Task: estimate the r²SCAN result for a (100)-oriented surface of Cu3Ti-type Cu₃Sn (4.3 Å thin film).
Answer: specific surface energy 0.99 J/m^2

Q: What does GGA-PBEsol give for a (100)-oriented surface of Hf₄PtCd [#12] (22.6 Å thin film)?
A: The specific surface energy is 2.71 J/m^2.